First-principles data

With HSE06, we obtain for Tl3Bi2InS6 (C2/m) a computed bandgap of 1.44 eV.
With r²SCAN+U, we obtain for Sr4Ca4Co5Fe3O24 (P1) a DOS at the Fermi level of 0.10 per eV per atom.
With r²SCAN+rVV10, we obtain for Nb2PdTe5 (C2/m) an average Bader volume per Pd atom of 20.1 Å^3, an average Bader volume per Nb atom of 15.5 Å^3 and an average Bader volume per Te atom of 30.8 Å^3.
With r²SCAN+rVV10, we obtain for Ba2ZnSbSe5 (Cmc21) a distance between the nearest zinc and selenium atoms of 2.38 Å, a distance between the nearest antimony and selenium atoms of 2.66 Å and a distance between the nearest barium and selenium atoms of 3.17 Å.